Calculated properties

Formula	System	Theory	Remark	Result
bare tungsten(110)	WCl5 adsorbed on a full inhibitor layer of (dimethylamino)trimethylsilane (bound by SiMe3(NMe2) → SiC5H14N* + ½ H2; 2.0 per nm²), less one molecule per cell,, 1.48 nm² supercell, gas pressure 10 Pa	transition-state theory on rev-vdW-DF2//r2SCAN+rVV10	not checked against measurements; with estimated vibrations	log10 of the equilibrium fractional coverage by the intact molecule, ignoring reactions (400 °C) 0.0
Ru(0001), with a quarter layer of O in hcp hollows (2×2)	HfCl4 adsorbed, 1.01 nm² cell, gas at 10 Pa	transition-state theory on rev-vdW-DF2//r2SCAN+rVV10	not checked against measurements	log10 of the equilibrium fractional coverage by the intact molecule, ignoring reactions (250 °C) 0.0
bare Mo(110)	tetrakis(dimethylamido)molybdenum adsorbed on a full inhibitor layer of butanethiol (bound by BuSH → C4H9S* + ½ H2; 5.9 per nm²), 1.54 nm² cell, gas at 10 Pa	transition-state theory on optB88-vdW//r2SCAN+rVV10	not checked against measurements; with estimated vibrations	log10 of the equilibrium fractional coverage by the intact molecule, ignoring reactions (250 °C) -9.3
amorphous Al2O3 with 7.2 OH per 100 Å² of surface	H2 adsorbed on a full inhibitor layer of methanesulfonic acid (bound by MeSO3H + OH* → CH3SO3* + H2O; 3.6 per nm²), 1.11 nm² supercell, gas pressure 10 Pa	transition-state theory on rev-vdW-DF2//r2SCAN+rVV10	r2SCAN+rVV10 missed its lab check on layers' densities and losses; one patch of a glass that a learned potential made; the reference surface relaxed to a lower form; the slab has a lower form	log10 of the equilibrium fractional coverage by the intact molecule, ignoring reactions (250 °C) -7.7
Cl-covered α-cristobalite SiO2(101) (Cl coverage 4.9 nm⁻²)	Mo(CO)6 adsorbed, 1.63 nm² supercell, gas pressure 10 Pa	transition-state theory on HSE06-D3(BJ)//r2SCAN+rVV10	not checked against measurements	log10 of the equilibrium fractional coverage by the intact molecule, ignoring reactions (250 °C) -8.6
a-Si3N4 with 4.3 NH2/nm² and 4.3 NH/nm²	(benzene)(1,3-cyclohexadiene)ruthenium adsorbed, 1.16 nm² supercell, gas pressure 10 Pa	transition-state theory on r2SCAN+rVV10	not checked against measurements; one patch of a glass that a learned potential made; the slab has a lower form	log10 of the equilibrium fractional coverage by the intact molecule, ignoring reactions (250 °C) -6.1
bare copper(111)	tetrakis(dimethylamido)hafnium adsorbed on a full inhibitor layer of trichloro(propyl)silane (bound by Si(nPr)Cl3 → SiC3H7Cl2* + Cl*; 2.0 per nm²), 1.48 nm² supercell, gas pressure 10 Pa	transition-state theory on rev-vdW-DF2//r2SCAN+rVV10	not checked against measurements; with estimated vibrations	log10 of the equilibrium fractional coverage by the intact molecule, ignoring reactions (250 °C) -9.9
bare TiN(100)	MoCl5 adsorbed on a full inhibitor layer of butanal (bound by butanal → C4H7O* + ½ H2; 5.6 per nm²), less one molecule per cell,, 1.78 nm² cell, gas at 10 Pa	transition-state theory on rev-vdW-DF2//r2SCAN+rVV10	not checked against measurements; its electronic state is in doubt; the adsorbed precursor is ionized, so this holds only at about one per cell; with estimated vibrations	log10 of the equilibrium fractional coverage by the intact molecule, ignoring reactions (400 °C) -3.9